Task: estimate the r2SCAN+rVV10 result for Ru2HfTe6 in Pnnm.
Answer: mass density 8.11 g/cm³, energy above the lowest-energy combination of other phases 216 meV per atom, cohesion energy 4.29 eV atom⁻¹ and DOS(E_F) 0.39 per eV per atom